Calculated properties

[r2SCANh] dibarium ferrite (space group C2): calculated band gap = 3.57 eV
[r2SCAN+rVV10] Ag2SnSe3 (space group Cc): rigidity modulus = 9 GPa, tensile modulus = 26 GPa
[r2SCAN+U] CoRuF6 (space group P-1): maximum on-site magnetic moment = 2.63 Bohr magnetons, net magnetization = 0.00 T, FM stabilisation energy against the most favourable competing order = -10 meV per magnetic atom
[HSE06] Na2Ba3C6S4 (space group R-3m): calculated band gap = 0.00 eV